Calculations on interstitial N in the coincidence interface between Ta-terminated WC-type TaN(0001) and Si-terminated CoSi₂(111) (0.86 nm² of interface per solute atom, surface cell ratio 7:12, relative rotation 10.9°, residual TaN strain -2.2% / -2.2%) with RPBE (remark: not checked against measurements; an idealized interface, with no sites tried inside the TaN) yield an E_seg at the most stable site, relative to a bulk CoSi₂ interstitial site (negative = bound) of -2.29 eV. Calculations on an H atom in an interstitial site at the Σ11 (113) symmetric tilt grain boundary with tilt axis [11̄0] in fluorite CoSi₂ (most stable interstitial site, solute coverage of 1 atom per 0.94 nm²) with r²SCAN (remark: not checked against measurements) yield a segregation energy, E_seg, with the solute at an interstitial site in bulk CoSi₂ as reference (negative for attraction) of -0.51 eV. With r²SCAN, we obtain for interstitial F at the coincidence interface of Si-terminated CoSi2(111) with β-Si3N4(0001) (0.49 nm² of interface per solute atom, surface cell ratio 4:1, relative rotation 0°, residual Si₃N₄ strain -1.2% / -1.2%) (remark: not checked against measurements; an idealized interface, with no sites tried inside the Si3N4) an E_seg at the most stable site, relative to a bulk CoSi₂ interstitial site (negative = bound) of -2.92 eV. Calculations on O_i at the CoSi₂(111)/3C-SiC(111) CSL interface (both surfaces Si-terminated) (1.10 nm² of interface per solute atom, surface cell ratio 9:13, relative rotation 13.9°, residual SiC strain 1.5% / 1.5%) with RPBE (remark: not checked against measurements; an idealized interface, with no sites tried inside the SiC) yield an E_seg at the most stable site, relative to a bulk CoSi₂ interstitial site (negative = bound) of -1.71 eV. Calculations on interstitial O at the Si-terminated CoSi₂(111)/Ti(0001) coincidence interface (most favorable interstitial site, one solute per 0.86 nm² of interface, 7:12 coincidence of surface cells, twist angle 10.9°, in-plane strains of -2.2% and -2.2% in Ti) with r²SCAN (remark: not checked against measurements; an idealized interface, with no sites tried inside the Ti; the partner has distorted; the host has moments that may be an artifact; the interface was relaxed in a higher electronic state) yield a segregation energy, E_seg, with the solute at an interstitial site in bulk CoSi₂ as reference (negative for attraction) of -4.91 eV. Calculations on interstitial H at the coincidence interface of Si-terminated CoSi2(111) with two sheets of graphene (one solute atom per 1.10 nm², matched at 3:7 surface cells, rotated by 10.9°, graphene strained by 0.1% and 0.1%) with RPBE+D4 (remark: not checked against measurements; an idealized interface, with no sites tried inside the graphene) yield an E_seg at the most stable site, relative to a bulk CoSi₂ interstitial site (negative = bound) of -1.28 eV. With PBEsol, we obtain for interstitial F at the coincidence interface of Si-terminated CoSi2(111) with N-terminated wurtzite AlN(000-1) (one solute atom per 1.10 nm², matched at 9:13 surface cells, rotated by 13.9°, AlN strained by 0.7% and 0.7%) (remark: not checked against measurements; an idealized interface, with no sites tried inside the AlN) an E_seg at the most stable site, relative to a bulk CoSi₂ interstitial site (negative = bound) of -2.76 eV.